Simulation summary

* amorphous TiO2 surface with an OH density of 4.1 nm⁻², reaction O-H* + Ru(EtCp)(dmpd) → O-Ru(EtCp)* + Hdmpd (Ru(EtCp)(dmpd) = (2,4-dimethylpentadienyl)(ethylcyclopentadienyl)ruthenium), simulation cell cross-section 1.46 nm²: optB88-vdW//r2SCAN+rVV10 (remark: not checked against measurements; one patch of a glass that a learned potential made) E(adsorbed products) − E(separated reactants) -1.62 eV, reaction energy between isolated reactants and isolated products 0.30 eV, energy required to desorb the gaseous product 1.92 eV
* Pca2_1 Hf0.5Zr0.5O2:(La,Gd) with 3.12% La and 3.12% Gd on the cation sublattice and 1.56% charge-compensating V_O on the O sublattice, no applied stress, random alloy modelled by one Hf15Zr15LaGdO63 SQS, single-domain, axis convention: 1 the longest axis, 3 parallel to P on the fluorite-referenced branch: DFT-HSE06 (remark: not checked against measurements) elastic stiffness C44 88 GPa, elastic stiffness C55 78 GPa, elastic stiffness C66 113 GPa
* bare W(110) surface, reaction Mo(NMe2)4 → Mo(NMe2)3* + NMe2* (Mo(NMe2)4 = tetrakis(dimethylamido)molybdenum), simulation cell cross-section 1.13 nm²: r2SCAN+rVV10 (remark: not checked against measurements; other bonds change too) E(adsorbed products) − E(separated reactants) -5.64 eV
* low-density amorphous structure of InGaZnO4 at 5.53 grams per cubic centimetre, Ga atom (bonded to 6 O; to 5 O without the defect; 3.51 Å from the defect) at interstitial H (charge -1; as H on metal; nearest metals Ga at 1.6 Å, Zn at 1.7 Å, Ga at 3.1 Å, Ga at 3.1 Å and Ga at 3.1 Å): DFT-r2SCAN (remark: not checked against measurements; a learned potential made the glass; usually not the lowest form at this charge; without the cell's charged background, about 0.2 eV higher per unit of positive charge; with the core hole its sign may differ) Ga 1s binding energy shift in the initial-state approximation, relative to the Ga mean in the pristine film 0.04 eV, change in the atom's initial-state Ga 1s binding energy on introducing the defect -0.14 eV
* β-Si3N4 (space group P63/m), In on Si's site, charge -3, In relaxed off the site, like an interstitial beside a vacancy, no free-carrier scattering, 1e20 defects/cm³, averaged over directions: r2SCAN + T-matrix and Boltzmann transport (remark: this method missed its lab check on dopants that give free carriers; the defect's scattering is probably a little low; this method makes the pure crystal's conductivity far too high) κ_lat at 300 K with the defect modeled as a pure force-constant perturbation 87.1 W m⁻¹ K⁻¹
* pristine Mo(110), ordered monolayer of the phosphonic acid C12H27O3P (R-PO(OH)2 → RPO3* + H2, R = dodecyl), 3.58 molecules per square nanometre, with 1 in the computational cell: optB88-vdW on rev-vdW-DF2 geometries (remark: this kind of calculation missed its lab check; such changes were mostly too negative; noisy by about 0.05 eV) work function difference (coated minus uncoated) -1.82 eV
* amorphous SiO2 with 4.1 OH per nm², C atom (in C2H6HfO2; bonded to 3 H and O; 0.9 Å above the adsorbate-free surface's top heavy atom) of the adsorbed product of the step O-H* + O-Hf(OMe)3* → (O)2Hf(OMe)2* + MeOH (earlier: Hf(OMe)4 monomer binds at O-H and loses OMe as MeOH), coverage 0.69 per nm²: HSE06 ΔSCF on r2SCAN+rVV10 geometries (remark: its lab check passed, but had no case like this; one small patch, and a learned potential made the glass; the surface is metastable, as it has a lower form; the product may have lower forms) binding energy Eb of the carbon 1s level with respect to the vacuum level of the surface without adsorbates (calibrated to one measured line) 292.61 eV
* clean, 2×1-reconstructed (001) face of silicon, band of the bend of SiH bonded to two Cl and Ge (the higher in wavenumber of 2 such; one mode per cell) at the reacting site after the step SiH2Cl2(g) → SiHCl2* + H* (at neighbouring atoms of two dimers in one row (bare Ge and bare Ge)), supercell cross-section 2.4 nm²: r2SCAN+rVV10 (remark: not checked against measurements; this method's intensities are noisy on Si and Ge, and weak ones by twofold or more; the product may have lower forms) infrared intensity per cell for polarization perpendicular to the surface 11 km/mol